When vacancy-assisted silver migration in MoP (P-6m2) (occupying the Mo lattice site, associated with a missing Mo atom) is calculated with r²SCAN (remark: not checked against measurements; a structure wasn't relaxed in its final electronic state), the E_b(solute–vacancy), with E_b > 0 for attraction is 0.27 eV.
When vacancy-assisted zirconium migration in HfB2 (P6/mmm) (occupying the Hf lattice site, associated with a missing Hf atom) is calculated with PBEsol on r2SCAN geometries (remark: not checked against measurements; may not be converged with the cell's size), the E_b(solute–vacancy), with E_b > 0 for attraction is -0.01 eV.
When vacancy-assisted gold migration in NbC (Fm-3m) (occupying the Nb lattice site, associated with a missing Nb atom) is calculated with optB86b-vdW on r2SCAN geometries (remark: not checked against measurements; the host rearranges differently round the pair and the lone vacancy), the E_b(solute–vacancy), with E_b > 0 for attraction is 1.14 eV.
We ran optB86b-vdW on r2SCAN geometries on vacancy-assisted platinum migration in Ti2AlN (P6_3/mmc) (occupying the Al lattice site, associated with a missing Al atom) (remark: not checked against measurements) and found that its E_b(solute–vacancy), with E_b > 0 for attraction is 0.03 eV.
When vacancy-assisted titanium migration in NbSi2 (P6_222) (occupying the Nb lattice site, associated with a missing Nb atom) is calculated with r²SCAN (remark: not checked against measurements), the E_b(solute–vacancy), with E_b > 0 for attraction is 0.04 eV.
When vacancy-assisted antimony migration in IrAl (Pm-3m) (occupying the Ir lattice site, associated with a missing Ir atom) is calculated with optB86b-vdW on r2SCAN geometries (remark: not checked against measurements; may not be converged with the cell's size), the E_b(solute–vacancy), with E_b > 0 for attraction is 0.27 eV.
We ran RPBE on r2SCAN geometries on vacancy-assisted sodium migration in TaB2 (P6/mmm) (occupying the Ta lattice site, associated with a missing Ta atom) (remark: not checked against measurements; a structure wasn't relaxed in its final electronic state) and found that its E_b(solute–vacancy), with E_b > 0 for attraction is 0.00 eV.
When vacancy-assisted zinc migration in Mo2C (Pbcn) (on the Mo site, paired with a V_Mo, axes a < c < b) is calculated with optB86b-vdW on r2SCAN geometries (remark: not checked against measurements), the E_b(solute–vacancy), with E_b > 0 for attraction is 0.23 eV.
We ran PBEsol on r2SCAN geometries on vacancy-assisted antimony migration in Mo3Si (Pm-3n) (occupying the Mo lattice site, associated with a missing Mo atom) (remark: not checked against measurements) and found that its E_b(solute–vacancy), with E_b > 0 for attraction is 1.61 eV.
We ran optB86b-vdW on r2SCAN geometries on vacancy-assisted lanthanum migration in NbB2 (P6/mmm) (occupying the Nb lattice site, associated with a missing Nb atom) (remark: not checked against measurements) and found that its E_b(solute–vacancy), with E_b > 0 for attraction is 0.02 eV.
When vacancy-assisted yttrium migration in MoSi2 (I4/mmm) (occupying the Mo lattice site, associated with a missing Mo atom) is calculated with RPBE on r2SCAN geometries (remark: not checked against measurements; may not be converged with the cell's size), the E_b(solute–vacancy), with E_b > 0 for attraction is 0.34 eV.
When vacancy-assisted silicon migration in TiTaN2 (I4_1/amd) (ordered-alloy cell, substitutional defect at N as a complex with a N monovacancy) is calculated with RPBE on r2SCAN geometries (remark: not checked against measurements), the E_b(solute–vacancy), with E_b > 0 for attraction is 0.47 eV.
We ran RPBE on r2SCAN geometries on vacancy-assisted cadmium migration in Mo3Al (Pm-3n) (occupying the Mo lattice site, associated with a missing Mo atom) (remark: not checked against measurements) and found that its E_b(solute–vacancy), with E_b > 0 for attraction is 1.53 eV.
We ran optB86b-vdW on r2SCAN geometries on vacancy-assisted gold migration in Nb4N3 (I4/mmm) (occupying the Nb lattice site, associated with a missing Nb atom) (remark: not checked against measurements; a lower resting form in this method isn't counted) and found that its E_b(solute–vacancy), with E_b > 0 for attraction is 0.73 eV.
We ran RPBE on r2SCAN geometries on vacancy-assisted rhenium migration in Ni2Si (Pnma) (at a Ni lattice site with a paired Ni vacancy, cell axes ordered b < a < c) (remark: not checked against measurements) and found that its E_b(solute–vacancy), with E_b > 0 for attraction is 0.11 eV.
When vacancy-assisted vanadium migration in MoC (P-6m2) (occupying the Mo lattice site, associated with a missing Mo atom) is calculated with r²SCAN (remark: not checked against measurements), the E_b(solute–vacancy), with E_b > 0 for attraction is 0.12 eV.
We ran RPBE on r2SCAN geometries on Sb migration by the vacancy mechanism in NiSi (Pnma) (on Si's site, paired with a vacancy of Si, axes b < a < c) (remark: not checked against measurements) and found that its E_b(solute–vacancy), with E_b > 0 for attraction is 0.50 eV.
We ran optB86b-vdW on r2SCAN geometries on Cr migration by the vacancy mechanism in RuTi (Pm-3m) (on Ti's site, paired with a vacancy of Ti) (remark: not checked against measurements) and found that its E_b(solute–vacancy), with E_b > 0 for attraction is 0.05 eV.
When vacancy-assisted cadmium migration in CuAl2 (I4/mcm) (occupying the Al lattice site, associated with a missing Al atom) is calculated with PBEsol on r2SCAN geometries (remark: not checked against measurements), the E_b(solute–vacancy), with E_b > 0 for attraction is 0.43 eV.
We ran RPBE on r2SCAN geometries on Au migration by the vacancy mechanism in ZrSi2 (Cmcm) (on Si's site, paired with a vacancy of Si, axes c < a < b) (remark: not checked against measurements) and found that its E_b(solute–vacancy), with E_b > 0 for attraction is -0.19 eV.
We ran RPBE on r2SCAN geometries on vacancy-assisted iridium migration in WC (P-6m2) (occupying the C lattice site, associated with a missing C atom) (remark: not checked against measurements; the host rearranges differently round the pair and the lone vacancy) and found that its E_b(solute–vacancy), with E_b > 0 for attraction is 1.34 eV.
We ran optB86b-vdW on r2SCAN geometries on vacancy-assisted germanium migration in TiC (Fm-3m) (occupying the C lattice site, associated with a missing C atom) (remark: not checked against measurements) and found that its E_b(solute–vacancy), with E_b > 0 for attraction is 0.10 eV.
When vacancy-assisted palladium migration in CoSi2 (Fm-3m) (from substitutional Pd on the Si sublattice plus an Si vacancy, the most stable pair having Pd on an Co site) is calculated with PBEsol on r2SCAN geometries (remark: not checked against measurements; a structure wasn't relaxed in its final electronic state; the host rearranges differently round the pair and the lone vacancy), the E_b(solute–vacancy), with E_b > 0 for attraction is 0.87 eV.
We ran RPBE on r2SCAN geometries on Sb migration by the vacancy mechanism in Pd2Si (P-62m) (on Pd's site, paired with a vacancy of Pd) (remark: not checked against measurements; the host rearranges differently round the pair and the lone vacancy) and found that its E_b(solute–vacancy), with E_b > 0 for attraction is 0.37 eV.